DFT results

hexagonal MnSb(101̄0) on an orthorhombic Sr₂Ta₂O₇(010) substrate by r²SCAN+rVV10 with HSE06 band edges (remark: this method failed a lab check: a barrier's change between two metals on one substrate) → electron Schottky barrier 1.43 eV, hole Schottky barrier 2.92 eV